DFT results

Ag2Ru2O7 in C2/m, no. 12 by r²SCAN => hole effective mass at 4° from [10−1] 1.3 m₀, hole effective mass along [010] 3.2 m₀, hole effective mass at 3° from [101] 5.1 m₀